Computed values

CuInHfS3 (Cmcm), elements: Cu and In
functional: r2SCAN+rVV10
minimum Cu/In site-exchange energy: 1.69 eV

CuInZrS$_3$ (Cmcm), elements: Cu and In
functional: r²SCAN
minimum Cu/In site-exchange energy: 2.69 eV